{"compound": "tetragonal ordered HfPdAuIn0.5Al0.5", "space_group": "P-4m2, #115", "method": "r2SCAN", "ε″ (interband, 0.5 eV)": 33, "ε″ (interband, 0.75 eV)": 25, "ε″ (interband, 1 eV)": 32, "ε″ (interband, 1.25 eV)": 26, "ε″ (interband, 1.5 eV)": 21, "ε″ (interband, 2 eV)": 12}
{"compound": "tetragonal SrMg2Zn4", "space_group": "I4/mmm, #139", "method": "r2SCAN", "ε″ (interband, 0.5 eV)": 30, "ε″ (interband, 0.75 eV)": 46, "ε″ (interband, 1 eV)": 46, "ε″ (interband, 1.25 eV)": 53, "ε″ (interband, 1.5 eV)": 56, "ε″ (interband, 2 eV)": 29}
{"compound": "monoclinic Ba2CaLaSe4", "space_group": "P2/m, #10", "method": "r²SCAN+rVV10", "ε″ (interband, 3 eV)": 0.21, "ε″ (interband, 5 eV)": 6.0}
{"compound": "monoclinic ScHf5", "space_group": "Cm, #8", "method": "r2SCAN", "ε″ (interband, 3 eV)": 18, "ε″ (interband, 5 eV)": 6.0}
{"compound": "tetragonal Sc2MoIr5B2", "space_group": "P4/mbm, #127", "method": "r2SCAN", "ε″ (interband, 0.5 eV)": 27, "ε″ (interband, 0.75 eV)": 29, "ε″ (interband, 1 eV)": 23, "ε″ (interband, 1.25 eV)": 20, "ε″ (interband, 1.5 eV)": 18, "ε″ (interband, 2 eV)": 27}
{"compound": "cubic VCrCoSi", "space_group": "F-43m, #216", "method": "r2SCAN", "ε″ (interband, 3 eV)": 29, "ε″ (interband, 5 eV)": 10}
{"compound": "tetragonal CaMgIn3", "space_group": "I-4m2, #119", "method": "r2SCAN", "ε″ (interband, 0.5 eV)": 15, "ε″ (interband, 0.75 eV)": 15, "ε″ (interband, 1 eV)": 21, "ε″ (interband, 1.25 eV)": 30, "ε″ (interband, 1.5 eV)": 28, "ε″ (interband, 2 eV)": 30}
{"compound": "hexagonal Ti4C2SbAs", "space_group": "P-6m2, #187", "method": "r2SCAN", "ε″ (interband, 3 eV)": 14, "ε″ (interband, 5 eV)": 12}
{"compound": "GdNi", "space_group": "Cmcm", "method": "r2SCAN", "ε″ (interband, 0.5 eV)": 40, "ε″ (interband, 0.75 eV)": 31, "ε″ (interband, 1 eV)": 29, "ε″ (interband, 1.25 eV)": 30, "ε″ (interband, 1.5 eV)": 26, "ε″ (interband, 2 eV)": 20}
{"compound": "monoclinic Sc2PdGa2", "space_group": "C2/m, #12", "method": "r2SCAN", "ε″ (interband, 3 eV)": 10, "ε″ (interband, 5 eV)": 10}
{"compound": "orthorhombic La2YAl3", "space_group": "Cmmm, #65", "method": "r2SCAN", "ε″ (interband, 0.5 eV)": 7.3, "ε″ (interband, 0.75 eV)": 20, "ε″ (interband, 1 eV)": 35, "ε″ (interband, 1.25 eV)": 46, "ε″ (interband, 1.5 eV)": 42, "ε″ (interband, 2 eV)": 25}
{"compound": "orthorhombic Ag2SbSeS2", "space_group": "Cmc21, #36", "method": "r²SCAN+rVV10", "ε″ (interband, 0.5 eV)": 6.6, "ε″ (interband, 0.75 eV)": 4.9, "ε″ (interband, 1 eV)": 4.1, "ε″ (interband, 1.25 eV)": 5.0, "ε″ (interband, 1.5 eV)": 2.7, "ε″ (interband, 2 eV)": 2.6}
{"compound": "monoclinic Hf5NbN6", "space_group": "C2/m, #12", "method": "r2SCAN", "ε″ (interband, 0.5 eV)": 15, "ε″ (interband, 0.75 eV)": 96, "ε″ (interband, 1 eV)": 97, "ε″ (interband, 1.25 eV)": 47, "ε″ (interband, 1.5 eV)": 23, "ε″ (interband, 2 eV)": 8.3}
{"compound": "tetragonal BaMg6Bi4", "space_group": "I4/mmm, #139", "method": "r²SCAN+rVV10", "ε″ (interband, 0.5 eV)": 8.6, "ε″ (interband, 0.75 eV)": 4.6, "ε″ (interband, 1 eV)": 9.0, "ε″ (interband, 1.25 eV)": 13, "ε″ (interband, 1.5 eV)": 13, "ε″ (interband, 2 eV)": 18}
{"compound": "Rh4Ir4Pt", "space_group": "I4/mmm", "method": "r2SCAN", "ε″ (interband, 0.5 eV)": 186, "ε″ (interband, 0.75 eV)": 97, "ε″ (interband, 1 eV)": 65, "ε″ (interband, 1.25 eV)": 53, "ε″ (interband, 1.5 eV)": 46, "ε″ (interband, 2 eV)": 35}
{"compound": "orthorhombic RhZn2", "space_group": "Fddd, #70", "method": "r2SCAN", "ε″ (interband, 0.5 eV)": 34, "ε″ (interband, 0.75 eV)": 25, "ε″ (interband, 1 eV)": 22, "ε″ (interband, 1.25 eV)": 20, "ε″ (interband, 1.5 eV)": 17, "ε″ (interband, 2 eV)": 21}
{"compound": "orthorhombic La2Au5Al8Si2", "space_group": "Cmmm, #65", "method": "r2SCAN", "ε″ (interband, 3 eV)": 13, "ε″ (interband, 5 eV)": 7.1}
{"compound": "hexagonal PrNi4B", "space_group": "P6/mmm, #191", "method": "r2SCAN", "ε″ (interband, 0.5 eV)": 68, "ε″ (interband, 0.75 eV)": 56, "ε″ (interband, 1 eV)": 44, "ε″ (interband, 1.25 eV)": 32, "ε″ (interband, 1.5 eV)": 30, "ε″ (interband, 2 eV)": 25}
{"compound": "Hf2RhGe2", "space_group": "P4/mbm", "method": "r2SCAN", "ε″ (interband, 0.5 eV)": 10, "ε″ (interband, 0.75 eV)": 24, "ε″ (interband, 1 eV)": 24, "ε″ (interband, 1.25 eV)": 24, "ε″ (interband, 1.5 eV)": 20, "ε″ (interband, 2 eV)": 18}
{"compound": "PaTcIn", "space_group": "C2/m", "method": "r2SCAN", "ε″ (interband, 0.5 eV)": 53, "ε″ (interband, 0.75 eV)": 40, "ε″ (interband, 1 eV)": 34, "ε″ (interband, 1.25 eV)": 27, "ε″ (interband, 1.5 eV)": 30, "ε″ (interband, 2 eV)": 24}
{"compound": "hexagonal ScPd2Al", "space_group": "P63/mmc, #194", "method": "r2SCAN", "ε″ (interband, 3 eV)": 13, "ε″ (interband, 5 eV)": 5.6}
{"compound": "orthorhombic CaLaAuSi3", "space_group": "Fmmm, #69", "method": "r2SCAN", "ε″ (interband, 3 eV)": 15, "ε″ (interband, 5 eV)": 8.0}
{"compound": "orthorhombic KHg2", "space_group": "Imma, #74", "method": "r2SCAN", "ε″ (interband, 0.5 eV)": 21, "ε″ (interband, 0.75 eV)": 14, "ε″ (interband, 1 eV)": 11, "ε″ (interband, 1.25 eV)": 4.6, "ε″ (interband, 1.5 eV)": 3.2, "ε″ (interband, 2 eV)": 3.5}
{"compound": "La4Ru2Ag5", "space_group": "P2/m", "method": "r2SCAN", "ε″ (interband, 0.5 eV)": 65, "ε″ (interband, 0.75 eV)": 43, "ε″ (interband, 1 eV)": 35, "ε″ (interband, 1.25 eV)": 29, "ε″ (interband, 1.5 eV)": 28, "ε″ (interband, 2 eV)": 19}